crystal; symmetry; system; method; remark; result
LaPtBN; P4/nmm; (100) facet, d_slab = 5.7 Å; r2SCAN; -; surface energy 1.7 J/m^2
L12 Ni₃Ge; -; gallium-on-germanium substitution, 1 out of 8; PBEsol; -; density of states N(E) averaged over approximately E_F ± 0.4 eV 0.761 states/eV per atom
Mg₈Pd₂Sn₃; Cmmm; (100) facet, d_slab = 8.7 Å; HSE06; -; calculated bandgap energy 0.0 eV
Rb₂K₄SbBi; P-6m2; -; LDA; -; formation energy from the elements -0.5 eV per atom
Cu3PS2Se2; Pmn21; Br substituting for Se (site 1 of 2), 1 in 8; PET-OMat-S+D3(BJ) (machine-learned potential); -; ΔE_sub 0.0 eV
Au₁₄AgAl; P4/mmm; neutral antisite silver on the gold sublattice (site 4 of 5), 32-atom simulation cell; r2SCAN; -; "mean radial shift ⟨Δr⟩ of the defect's first neighbours (negative if inward) -0.001 angstrom; maximum change in position of a host atom 0.057 angstrom"
ordered W₁.₅Mo₁.₅Pt; P-4m2; -; r2SCAN; -; "unit-cell parameter a 3.962 angstrom; c-axis lattice parameter 7.917 angstrom"
Ti₂GeO₆; P4₂/mnm; (001) facet, d_slab = 13.2 Å; r²SCAN+D3(BJ)-ATM; -; ionization potential 6.1 eV
BaMnAs₂O₈; C2/m; (110) facet, d_slab = 8.9 Å; HSE06; not the ground state; surface energy 0.9 J/m^2
PtAg₇; Fm-3m; neutral silver vacancy (next to 10 Ag and 2 Pt), 32-atom simulation cell; HSE06; -; density of states N(E) averaged over approximately E_F ± 0.4 eV 0.205 states/eV per atom
Pd₃CuSe₆; R3; sulfur-on-selenium substitution (site 1 of 2), 1 out of 24; r2SCAN; -; "unit-cell parameter a 6.413 angstrom; c-axis lattice parameter 16.74 angstrom; average bond length at the dopant site (4 nearest neighbors) 2.436 angstrom; ΔV_atom/V_atom -0.586 %"
Zr₃MoZn₂; Cmmm; -; SevenNet-0 (machine-learned potential); -; "shear modulus (VRH average) 15.90 GPa; isotropic Young's modulus in the Voigt–Reuss–Hill (VRH) scheme 45.44 GPa; highest zone-center phonon frequency of the computed cell 162.0 cm-1; VRH Poisson's ratio 0.429; longitudinal wave velocity of the polycrystalline aggregate 4.163 km s⁻¹; S-wave velocity of the polycrystalline material 1.467 km s⁻¹"
CsRhSe₂; R3m; -; r2SCAN; -; "unit-cell parameter a 3.901 angstrom; c-axis lattice parameter 23.37 angstrom; calculated density 6.370 g/cm^3; mean NN distance 2.780 angstrom; closest atom–atom distance 2.542 angstrom"
CaMg₄Sn₃; P4/mmm; -; HSE06; -; formation energy from the elements -0.3 eV per atom
Y₂AuSi₂; P4/mbm; (100) facet, d_slab = 6.8 Å; HSE06; doubtful; density of states N(E) averaged over approximately E_F ± 0.2 eV 0.354 states/eV per atom
YPd₂Sn; Fm-3m; (110) facet, d_slab = 9.5 Å; PBEsol; -; work function φ 3.5 eV
Mg2Pb2SnS5; R3m; -; vdW-DF2; -; calculated bandgap energy 0.6 eV
Ag₇Al; Fm-3m; tin-on-aluminum substitution, 1 out of 4; LDA; doubtful: it includes the strain energy of another functional's geometry; ΔE_sub 0.3 eV
Cd6S2Se3Te; P3m1; neutral Se interstitial, 48-atom cell; LDA; -; calculated E_LUMO − E_HOMO 0.000 eV
PtPd3Sb; C2/m; -; rMS-RPBEl; -; density of states N(E) averaged over approximately E_F ± 0.4 eV 0.657 states/eV per atom
BaGaSbF; P4/nmm; (100) facet, d_slab = 9.6 Å; HSE06; -; calculated bandgap energy 0.6 eV
TaPtS₂Se₂; P3m1; neutral antisite platinum on the tantalum sublattice, 24-atom supercell, referenced to the pure elements; vdW-DF3-opt2; doubtful: it includes the strain energy of another functional's geometry; defect formation energy 2.2 eV
Hf₂RuRh; Fm-3m; silver-on-rhodium substitution, 1 out of 8; AM05; doubtful: it includes the strain energy of another functional's geometry; ΔE_sub 1.9 eV
lutetium oxyselenide; P6₃/mmc; (11-20) facet, d_slab = 7.4 Å; r²SCAN+D3(BJ); -; electron affinity χ 2.6 eV